[HSEsol] EuHgSnS4 (space group No. 40), neutral tin on the mercury site (Sn_Hg), simulation box of 28 atoms: total spin magnetic moment of the cell = 28 Bohr magnetons, largest atomic spin magnetic moment = 6.917 Bohr magnetons
[DFT (PBEsol)] Li17CoO18 (space group No. 160), distant pair (remark: doubtful: the cell isn't fully relaxed): total spin magnetic moment of the cell = 4 Bohr magnetons, largest atomic spin magnetic moment = 2.650 Bohr magnetons, energy of the pair relative to the two isolated defects = -3.423 eV
[sX-LDA] In3AlP2As2 (space group No. 156), neutral arsenic vacancy (V_As) (next to 4 In), simulation box of 32 atoms (remark: doubtful): total spin magnetic moment of the cell = 0.500 Bohr magnetons, largest atomic spin magnetic moment = 0.072 Bohr magnetons
[DFT (PBEsol)] Mg3Cd3S4Te2 (space group P3m1), neutral Cd vacancy (next to 1 S and 3 Te), 48-atom cell (remark: doubtful): total spin magnetic moment of the cell = 0.148 Bohr magnetons, largest atomic spin magnetic moment = 0.024 Bohr magnetons
[r2SCAN+D3(BJ)] Na2PdSe2 (space group No. 36), chlorine substitutional on selenium (Cl_Se) (site 2 of 2), Cl doping level: 12.5% (remark: doubtful): total spin magnetic moment of the cell = 0.333 Bohr magnetons, largest atomic spin magnetic moment = 0.105 Bohr magnetons
[DFT (r2SCAN)] LiAgGa2Se4 (space group No. 82), neutral selenium on the silver site (Se_Ag), simulation box of 32 atoms: total spin magnetic moment of the cell = 1 Bohr magnetons, largest atomic spin magnetic moment = 0.415 Bohr magnetons
[DFT (PBEsol)] Mo2SSe2Te, phosphorus substitutional on selenium (P_Se) (site 2 of 2) in a sheet, 1/12 substitution: total spin magnetic moment of the cell = 1 Bohr magnetons, largest atomic spin magnetic moment = 0.218 Bohr magnetons
[PBEsol+SOC] BiSbOS2 (space group No. 129), phosphorus substitutional on sulfur (P_S) (1-fold site), P doping level: 12.5% (remark: doubtful): total spin magnetic moment of the cell = 0.247 Bohr magnetons, largest atomic spin magnetic moment = 0.049 Bohr magnetons
[r2SCAN+rVV10] MgNiF5 (space group No. 15), neutral interstitial magnesium (Mg_i), simulation box of 28 atoms (remark: not the ground state): total spin magnetic moment of the cell = 8 Bohr magnetons, largest atomic spin magnetic moment = 1.966 Bohr magnetons
[DFT (PBEsol)] wurtzite ZnS (space group P63mc), Ni substituting for Zn, 1 in 18: total spin magnetic moment of the cell = 2 Bohr magnetons, largest atomic spin magnetic moment = 1.160 Bohr magnetons
[DFT (PBEsol)] Cu3Au-type CrPt3, silver substitutional on chromium (Ag_Cr), 1/8 substitution (remark: doubtful): total spin magnetic moment of the cell = 17.08 Bohr magnetons
[r2SCAN+D3(BJ)] NaBiHf2O6 (space group No. 12), lutetium substitutional on hafnium (Lu_Hf), 1/6 substitution: total spin magnetic moment of the cell = 1 Bohr magnetons, largest atomic spin magnetic moment = 0.272 Bohr magnetons
[DFT (r2SCAN)] delta-LiAlO2, mercury substitutional on aluminum (Hg_Al), 1/10 substitution: total spin magnetic moment of the cell = 1 Bohr magnetons, largest atomic spin magnetic moment = 0.223 Bohr magnetons
[HISS] NbAu2 (space group No. 191), iron substitutional on gold (Fe_Au), 1/18 substitution (remark: doubtful): total spin magnetic moment of the cell = 1.533 Bohr magnetons
[rev-vdW-DF2] Pb3SnS4 (space group No. 38), neutral tin on the sulfur site (Sn_S) (next to 3 Pb and 2 Sn), simulation box of 24 atoms (remark: doubtful: the moment doesn't fit the electron count, so bands are partly filled on this k-mesh): total spin magnetic moment of the cell = 0.882 Bohr magnetons, largest atomic spin magnetic moment = 0.140 Bohr magnetons
[DFT (r2SCAN)] layered LiNbO2, rhenium substitutional on niobium (Re_Nb), 1/8 substitution: total spin magnetic moment of the cell = 2 Bohr magnetons, largest atomic spin magnetic moment = 0.648 Bohr magnetons